Simulation summary

| Crystal | Symmetry | System | Theory | Result |
|---|---|---|---|---|
| rhombohedral Zn₃CdS₄ | R3m | at 3 GPa | PET-MAD-S 1.6 (machine-learned potential) | V/N 20.1 Å³/atom |
| tetragonal CuNa₂SbS₄ | I4̄2m | - | HSE06 | wavenumber of the lowest-lying optical phonon at the Brillouin zone centre (negative if imaginary) 69.87 1/cm |
| orthorhombic ZnV₃ | Cmmm | - | MS-B86bl | computed E_gap 0.00 eV |
| Sr2PdPtPb6 | Amm2 | - | r²SCAN | V/N 29.3 Å³/atom |
| Al3PAsSb | Cm | - | HSE06 | computed E_gap 1.32 eV |
| orthorhombic PbZrO₄ | Cmmm | - | PBEsol | incompressibility 169 GPa |
| cubic SnZrRa₂O₆ | Fm3̄m | - | HSE06 | V/N 14.8 Å³/atom |
| monoclinic AlLaS₂ | Pm | - | HSE06 | computed E_gap 0.63 eV |